Calculated properties

α-KHF₂; r2SCAN shifted to the HSE06 gap; refractive index at 589 nm (E ⊥ c) 1.38; refractive index along the c axis at 589 nm 1.36 [experiment: refractive index = 1.354 (single crystal, at 589 nm, in the basal plane), refractive index = 1.342 (single crystal, at 589 nm, along c)]
NaBa2YTe4 (P2/m); r2SCAN shifted to the HSE06 gap with spin–orbit coupling; principal index of refraction at λ = 589 nm with vibration direction 38° from c 2.83; index of refraction for b-polarized light (589 nm) 2.88; index of refraction at 19° to the a-axis for a wavelength of 589 nm 3.04
K₃SrCd₂Cl₉ (P-3m1); r2SCAN+rVV10 shifted to the HSE06 gap; refractive index at 589 nm (E ⊥ c) 1.68; refractive index along the c axis at 589 nm 1.69
C₃₀H₂₆F₈S₂ (P-1); r2SCAN+rVV10 shifted to the HSE06 gap; index of refraction at 43° to the a-axis for a wavelength of 589 nm 1.56; principal refractive index at 589 nm (38° from b) 1.98; principal refractive index at 589 nm (52° from b) 2.18